compound  symmetry  system  method  remark  result
Nd2CN2O2  P-3m1  -  GGA-PBEsol  -  V/N 15 Å³/atom
titanium selenide (Ti3Se4)  P6_3/m, #176  Se-site N (N_{Se}) (6-fold site), 1 out of 16  LDA  doubtful: the average over energy may be far from the value at the Fermi level itself, and can even change the other way  density of states N(E) averaged over approximately E_F ± 0.4 eV 0.625 states/eV per atom
RhNiP  P-62m  (10-10) surface, 5.1 Å film  r2SCAN+rVV10  -  density of states N(E) averaged over approximately E_F ± 0.2 eV 0.672 states/eV per atom
AlBAs2  R3m, #160  -  HSE  -  calculated energy gap 1.3 eV